Task: estimate the TPSS result for BaSrCaIn2Sb4 (space group Cm, monoclinic) (1/1 SL).
Answer: density of states N(E) averaged over approximately EF ± 0.4 eV 0.229 states/eV per atom

Task: estimate the revTPSS result for V2Pd (space group P4/nmm, tetragonal).
Answer: density of states N(E) averaged over approximately EF ± 0.4 eV 0.930 states/eV per atom

Q: What does mTASK give for NbWS4 (space group R-3m, rhombohedral) (2/2 SL)?
A: The density of states N(E) averaged over approximately EF ± 0.4 eV is 0.396 states/eV per atom.

Q: What does r2SCAN give for Co4Al4GaGe (space group P-3m1, trigonal) (2/2 SL)?
A: The density of states N(E) averaged over approximately EF ± 0.4 eV is 0.657 states/eV per atom.

Q: What does r2SCAN give for Mo2BC2 (space group Imm2)?
A: The density of states N(E) averaged over approximately EF ± 0.4 eV is 0.476 states/eV per atom.

Task: estimate the rSCAN result for CrFeSiGe (space group P4/nmm, tetragonal) (1/1 SL).
Answer: density of states N(E) averaged over approximately EF ± 0.4 eV 0.732 states/eV per atom, spin polarisation near the Fermi level -75.95 % and maximum local spin moment 2.019 Bohr magnetons

Q: What does vdW-DF3-opt2 give for AgCu2I2Br2 (space group Cmm2, orthorhombic) (1/1 SL) (remark: doubtful: the average over energy may be far from the value at the Fermi level itself, and can even change the other way)?
A: The density of states N(E) averaged over approximately EF ± 0.4 eV is 0.794 states/eV per atom.

Q: What does r2SCAN give for NbWB4 (space group R3m, rhombohedral) (1/1 SL)?
A: The density of states N(E) averaged over approximately EF ± 0.4 eV is 0.231 states/eV per atom.

Task: estimate the r2SCAN+D3(BJ)-ATM result for Pt3Mg2In (space group P4/mmm, tetragonal).
Answer: density of states N(E) averaged over approximately EF ± 0.4 eV 0.263 states/eV per atom

Q: What does r2SCAN give for LaRhPdBiAs (space group P4/nmm, tetragonal)?
A: The density of states N(E) averaged over approximately EF ± 0.4 eV is 0.415 states/eV per atom.

Q: What does r2SCAN give for Y6ZnCdN2 (space group Pmma, orthorhombic) (2/2 SL)?
A: The density of states N(E) averaged over approximately EF ± 0.4 eV is 0.861 states/eV per atom.

Q: What does HSE06 give for BaMg2Pt (space group Cmcm, orthorhombic)?
A: The density of states N(E) averaged over approximately EF ± 0.4 eV is 0.476 states/eV per atom.